formula  functional  remark  thermodynamic threshold energy at 0 K [eV]
gas-phase dissociative electron attachment e⁻ + SeH(NHtBu) → Se(NHtBu)⁻ + H  r2SCAN-D4//ωB97X-D3(BJ)  not checked against measurements  1.33